Crystal; Space group; Theory; Remark; net magnetic moment μ [Bohr magnetons per atom]
rhombohedral YZn2FeTi2P6O24; R3, #146; r2SCAN+U; the magnetic order is undecided; 0.14
tetragonal NpLi4O5; I4/m, #87; r2SCAN+U; -; 0.00
monoclinic SnAg2Te3; Cc, #9; r²SCAN; -; 0.00
tetragonal Ga2ZnGeAs4; I-42m, #121; r2SCAN+rVV10; -; 0.00
CuGa2O4; I41/amd; r2SCAN+rVV10; -; 0.00
trigonal HfCs2F6; P-3m1, #164; r²SCAN; -; 0.00
hexagonal Nb4SiC3; P6_3/mmc, #194; r²SCAN; -; 0.00
orthorhombic Cd2HgSe2S; Cmc2_1, #36; HSEsol; -; 0.00
rhombohedral BiN9; R-3, #148; r2SCAN+rVV10; -; 0.00
Ca2VO4Cl; Pbcm; r²SCAN; -; 0.00
rhombohedral Cu2Ni15Sc2; R-3m, #166; r²SCAN; -; 0.36
tetragonal SnTiSc; I4/mmm, #139; r²SCAN; -; 0.57
tetragonal CaSr2I6; P4_2/mnm, #136; HSE06; -; 0.00
orthorhombic V5GeSi2; Fmmm, #69; r²SCAN; the magnetic order is undecided; 0.00
Li3LaBi2; P-3m1; r²SCAN; -; 0.00
orthorhombic ZnAuPr; Pnma, #62; r2SCAN+rVV10; 4f moments left out; 0.00